Calculated properties

| compound | symmetry | system | method | remark | result |
|---|---|---|---|---|---|
| CoPtCu2Al8 | C222 | - | MACE-MPA-0 (machine-learned potential) | without LO-TO splitting | highest Γ-point phonon frequency 331 cm-1 |
| InGaTe₃ | - | free-standing 2D crystal | PBE | - | calculated minimum direct energy gap 0.259 eV |
| rhombohedral Mn₂ZrTiO₆ | R3 | - | SevenNet-0 (machine-learned potential) | - | V/N 12.0 Å³/atom |
| orthorhombic zinc orthostannate (Zn₂SnO₄) | Pbam | +1% biaxial strain in the (001) plane | r²SCAN | - | strain energy 1.875 meV atom⁻¹; average in-plane stress (tensile positive) 2.699 GPa |